Co (Fm-3m), Cu_Co-C_i pair, supercell of 108 sites, pair distance 3.95 Å, 1 shared host neighbour, C with 6 neighbouring Co; r2SCAN; shortest C-Co distance: 1.86 Å